Computed values

## Bi3SbSe3Te3 (Pm)
r2SCAN+rVV10 results
remark: without LO-TO splitting
highest optical phonon frequency at Γ: 173 cm^-1

## Ba4Ta2O9 (P63/m), -2.4% equibiaxial strain in (0001)
PET-OMAD-S (machine-learned potential) results
remark: without LO-TO splitting
highest optical phonon frequency at Γ: 801 cm^-1

## In2GaSb3 (I-4m2)
PET-OMat-S+D3(BJ) (machine-learned potential) results
remark: without LO-TO splitting
highest optical phonon frequency at Γ: 201 cm^-1

## ordered WGe0.5Si0.5 (P-6m2)
PBEsol results
remark: without LO-TO splitting
highest optical phonon frequency at Γ: 437 cm^-1